Computed values

## In2Al4N3As3 (Cm)
WC results
average DOS within approximately ±0.4 eV of the Fermi level: 0.047 states/eV per atom

## W2Fe4ZnSn (No. 166), without spin polarization
DFT (r2SCAN) results
remark: doubtful
average DOS within approximately ±0.4 eV of the Fermi level: 0.922 states/eV per atom

## HfVN2 (P4/mmm), no spin
DFT (LDA) results
average DOS within approximately ±0.4 eV of the Fermi level: 0.753 states/eV per atom

## ordered NiGe0.125Si0.875 (No. 8)
DFT (LDA) results
average DOS within approximately ±0.4 eV of the Fermi level: 0.281 states/eV per atom

## PdCu7In4 (No. 164), uniaxial ε_[11-20] = +1%, ε⊥ = 0
WC results
average DOS within approximately ±0.4 eV of the Fermi level: 0.230 states/eV per atom

## MgPb2Hg3S6 (P4/mmm)
LAK results
remark: doubtful
average DOS within approximately ±0.4 eV of the Fermi level: 0.189 states/eV per atom

## Ge2InSbTe5 (No. 164), (0001) biaxial strain, ε∥ = +2.4%, ε⊥ = 0
rev-vdW-DF2 results
average DOS within approximately ±0.4 eV of the Fermi level: 0.247 states/eV per atom
strain energy per atom: 9.688 meV per atom
mean in-plane stress (negative in compression): 2.115 GPa

## Ta2Pt2S5Se3 (Pm)
SCAN results
average DOS within approximately ±0.4 eV of the Fermi level: 0.217 states/eV per atom